Calculated properties

cubic CaSc2O4 (calcium scandium oxide) (space group Fd-3m) / r²SCAN / theoretical energy gap 4.31 eV